First-principles data

- Ta$_{3}$Ir$_{3}$Bi$_{2}$ [No. 2]: r²SCAN+rVV10 energy of formation -0.42 eV per atom
- HfMnGe [No. 62]: DFT (r2SCAN) energy of formation -0.62 eV per atom
- ScSb$_{3}$S$_{6}$ [No. 12]: r²SCAN+rVV10 energy of formation -0.71 eV per atom
- MnHfTi$_{3}$N$_{4}$ [No. 129]: DFT (r2SCAN) energy of formation -1.67 eV per atom
- TaPtTe$_{3}$ [No. 11]: r²SCAN+rVV10 energy of formation -0.31 eV per atom
- SrMnGa$_{2}$O$_{6}$ [No. 15]: r²SCAN+U energy of formation -2.34 eV per atom
- Hf2VAu [R-3m]: DFT (r2SCAN) energy of formation -0.27 eV per atom
- CuTiSbS$_{4}$ [No. 62]: r²SCAN+rVV10 energy of formation -0.80 eV per atom
- ZnGaN$_{2}$ [No. 156]: DFT (r2SCAN) energy of formation -0.30 eV per atom
- W$_{2}$FePd [No. 2]: DFT (r2SCAN) energy of formation -0.03 eV per atom
- MoMnCo2 [Cmcm]: DFT (r2SCAN) energy of formation -0.04 eV per atom
- ScTiPt$_{2}$ [No. 139]: DFT (r2SCAN) energy of formation -1.09 eV per atom